DFT results

## trigonal GeSi$_{11}$ (P31m, trigonal), neutral missing silicon atom (v$_{Si}$) (site 1 of 5), 36-atom cell, Ge-rich growth conditions
r2SCAN meta-GGA results
E$_f$: 3.9 eV

## Ca3Au2Zn2Sb4 (P-3m1), neutral Sb-on-Zn antisite, 44-atom cell, from the pure elements
MACE-MPA-0 (machine-learned potential) results
E$_f$: 1.2 eV

## triclinic Ti$_2$CN (P$\bar{1}$, triclinic), neutral missing carbon atom (v$_{C}$) (site 1 of 2), 24-atom supercell, elemental reference states
r2SCAN meta-GGA results
E$_f$: 1.3 eV

## monoclinic YSc$_3$Al$_2$N$_6$ (C2/m, monoclinic), neutral missing scandium atom (v$_{Sc}$) (site 1 of 2), 36-atom supercell, elemental reference states
SevenNet-l3i5 (machine-learned potential) results
E$_f$: 8.5 eV

## triclinic SnZnO$_2$ (P$\bar{1}$, triclinic), neutral tin interstitial (Sn$_{i}$), 32-atom supercell, elemental reference states
HSE06 hybrid DFT results
E$_f$: 1.8 eV

## triclinic Sc$_3$AuO$_6$ (P$\bar{1}$, triclinic), neutral gold antisite on the scandium site (Au$_{Sc}$) (6-fold site), 30-atom supercell, elemental reference states
SevenNet-0 (machine-learned potential) results
E$_f$: 9.1 eV

## MgZn3SSe3 (P3m1), neutral Zn vacancy (next to 4 Se), 32-atom cell, from the pure elements
r2SCAN+SOC results
remark: doubtful: it includes the strain energy of another functional's geometry
E$_f$: 3.8 eV

## tetragonal Rb$_2$CrF$_5$ (P4/mmm, tetragonal), neutral fluorine interstitial (F$_{i}$), 32-atom supercell, elemental reference states
WC results
remark: doubtful: it includes the strain energy of another functional's geometry
E$_f$: -1.4 eV

## orthorhombic SnSi$_{11}$ (C222, orthorhombic), neutral lithium interstitial (Li$_{i}$), 48-atom cell, Si-rich growth conditions
PET-OMat-S (machine-learned potential) results
E$_f$: 0.0 eV

## orthorhombic Ge$_3$Si$_6$C (Imm2, orthorhombic), neutral carbon antisite on the germanium site (C$_{Ge}$) (site 2 of 3), 50-atom supercell, elemental reference states
BEEF-vdW results
remark: doubtful: it includes the strain energy of another functional's geometry
E$_f$: 0.2 eV

## tetragonal HfTi$_2$In (P4/mmm, tetragonal), neutral oxygen interstitial (O$_{i}$), 32-atom supercell, elemental reference states
r2SCAN meta-GGA results
E$_f$: -5.5 eV

## triclinic VP$_2$O$_7$ (P1, triclinic), neutral missing oxygen atom (Va$_{O}$) (site 2 of 4), 40-atom supercell, elemental reference states
DFT-LDA results
remark: doubtful: it includes the strain energy of another functional's geometry
E$_f$: 4.4 eV

## rhombohedral RbAlSbH (R3m, rhombohedral), neutral missing antimony atom (v$_{Sb}$), 32-atom supercell, elemental reference states
HSE06 hybrid DFT results
remark: doubtful: it includes the strain energy of another functional's geometry
E$_f$: 3.5 eV

## Ga4Al3As7 (C2), neutral As vacancy (site 4 of 4), 56-atom cell, from the pure elements
DFT-LDA results
remark: doubtful: it includes the strain energy of another functional's geometry
E$_f$: 3.8 eV

## orthorhombic CaInAlS$_4$ (Cmcm, orthorhombic), neutral calcium antisite on the indium site (Ca$_{In}$), 28-atom supercell, elemental reference states
HSE06 hybrid DFT results
remark: doubtful: it includes the strain energy of another functional's geometry
E$_f$: -0.9 eV

## cubic ScZr$_3$N (Pm$\bar{3}$m, cubic), neutral missing scandium atom (v$_{Sc}$), 35-atom supercell, elemental reference states
r2SCAN+rVV10+SOC results
remark: doubtful: it includes the strain energy of another functional's geometry
E$_f$: 2.6 eV

## monoclinic Mg$_2$Ga$_3$AlO$_8$ (C2/m, monoclinic), neutral lithium interstitial (Li$_{i}$), 28-atom supercell, elemental reference states
HSE06 hybrid DFT results
remark: doubtful: it includes the strain energy of another functional's geometry
E$_f$: 3.0 eV

## rhombohedral Y$_2$Sc$_2$In$_3$N$_7$ (R3m, rhombohedral), neutral missing indium atom (v$_{In}$) (site 1 of 3), 42-atom supercell, elemental reference states
SevenNet-l3i5+D3(BJ) (machine-learned potential) results
E$_f$: 3.5 eV

## tetragonal Ir$_2$RhGa$_4$ (I4/mmm, tetragonal), neutral hydrogen interstitial (H$_{i}$), 28-atom supercell, elemental reference states
MACE-MPA-0 (machine-learned potential) results
E$_f$: 0.4 eV

## tetragonal Na$_2$MnSiSe$_4$ (P$\bar{4}$, tetragonal), neutral silicon antisite on the manganese site (Si$_{Mn}$) (site 2 of 2), 32-atom supercell, elemental reference states
HSE06 hybrid DFT results
remark: doubtful: it includes the strain energy of another functional's geometry
E$_f$: 3.4 eV

## monoclinic Au$_4$In$_3$SnSb$_4$ (Cm, monoclinic), neutral tin antisite on the antimony site (Sn$_{Sb}$) (site 2 of 4), 36-atom supercell, elemental reference states
r2SCAN+SOC results
remark: doubtful: it includes the strain energy of another functional's geometry
E$_f$: -0.3 eV

## monoclinic CaLa$_2$RuO$_6$ (P2$_1$/c, monoclinic), neutral calcium antisite on the ruthenium site (Ca$_{Ru}$), 40-atom supercell, elemental reference states
r2SCAN meta-GGA results
E$_f$: -3.2 eV

## monoclinic Pt$_5$Ag$_3$ (Cm, monoclinic), neutral missing platinum atom (v$_{Pt}$) (site 1 of 3), 32-atom cell, Pt-rich growth conditions
MACE-MPA-0 (machine-learned potential) results
E$_f$: 1.2 eV

## tetragonal Ba$_2$MgPd$_4$Sb$_3$ (P$\bar{4}$m2, tetragonal), neutral missing palladium atom (v$_{Pd}$) (site 1 of 3), 40-atom supercell, elemental reference states
PET-MAD-S 1.6 (machine-learned potential) results
E$_f$: 1.1 eV